DFT results

orthorhombic In<sub>4</sub>AuBa [Cmcm] by r2SCAN → unscreened plasma energy of the conduction electrons 4.55 eV, lowest unscreened intraband plasma energy over electric-field directions 4.08 eV, lowest plasmon energy ħω_pl 10.76 eV, −Re(ε)/Im(ε) at a wavelength of 633 nm 0.80, solar-weighted absorptance of an optically thick sample 29 %, visible light transmittance of a 10 nm film 23 %